Calculated properties

[rev-vdW-DF2] AlMe3 adsorbed on bare CoSi2(111), ending in a Si-Co-Si trilayer, molecularly adsorbed at 0.91 per nm² (remark: not checked against measurements; at best metastable, as a reacted form is lower in r2SCAN+rVV10): adsorption energy (against half a free Al2Me6 molecule) = -0.20 eV
[vdW-DF2] AlCl3 adsorbed on bare NiSi(010), in the setting Pnma, whose b is the shortest axis, coverage 0.89 per nm², intact (remark: not checked against measurements; the thin slab distorts; the surface is metastable, as it has a lower form): adsorption energy (against half a free Al2Cl6 molecule) = -0.70 eV
[r2SCAN+rVV10] AlMe2Cl adsorbed on bare amorphous Al2O3, coverage 0.90 per nm², intact (remark: not checked against measurements; one small patch, and a learned potential made the glass; at best metastable, as a reacted form is lower in r2SCAN+rVV10): adsorption energy (against half a free [AlMe2Cl]2 molecule) = -2.13 eV
[RPBE-D3//r2SCAN+rVV10] AlCl3 adsorbed on Si(111), with one H on each top Si atom, coverage 0.87 per nm², intact (remark: not checked against measurements): adsorption energy (against half a free Al2Cl6 molecule) = -0.04 eV
[RPBE-D3(0) on r2SCAN+rVV10 geometries] single O2 molecule on free-standing 1L h-BN with a triangular N-centred four-atom vacancy whose 6 edge atoms are replaced by O (remark: r2SCAN+rVV10 missed its lab check on the few such cases measured): adsorption energy (in its physisorption well, negative if bound) = -0.088 eV
[rev-vdW-DF2//r2SCAN+rVV10] AlMe2Cl adsorbed on fluorinated monoclinic ZrO2(001), with 7.5 bridging F per nm², molecularly adsorbed at 0.93 per nm² (remark: not checked against measurements): adsorption energy (against half a free [AlMe2Cl]2 molecule) = -1.09 eV
[RPBE-D3//r2SCAN+rVV10] AlMe2Cl adsorbed on GaAs(100)-(2×2), ending in As dimers with one H each, molecularly adsorbed at 0.78 per nm² (remark: not checked against measurements): adsorption energy (against half a free [AlMe2Cl]2 molecule) = -0.46 eV
[RPBE on rescaled rev-vdW-DF2 geometries] atomic O on the Al-terminated RuAl(100) surface, 1.4 O atoms/nm², most stable site (remark: the same calculation in rev-vdW-DF2 missed its lab check on pure metals): adsorption energy (O taken from gaseous H2O minus H2, negative if exothermic) = -0.88 eV